Simulation summary

We ran GLLB-SC on β-PbO (Pbcm) and found that its theoretical band gap is 3.86 eV. Experimentally, PbO (Pbcm) has a band gap of 2.7 eV (β-PbO massicot, orthorhombic). When WMo₃S₄Se₄ (P3m1, trigonal) is calculated with GFN1-xTB (tight binding) (remark: doubtful: it relaxed to a cell whose proportions differ from the given one's by over 8%), the atomic volume is 18.6 Å^3/atom.